DFT results

Crystal; Case; Functional; Remark; Interlayer spacing between cation layers 7 and 8 (numbered from the positively polarized surface) [Å]
isolated slab with 8 metal-atom layers built from bulk ferroelectric Pca21 ZrO₂ in the (101) orientation; polar axis ∥ c, biaxial strain ε = +1.5%, uncapped; r²SCAN+rVV10; "not checked against measurements; it may have no barrier to the lower form; only metastable"; 1.676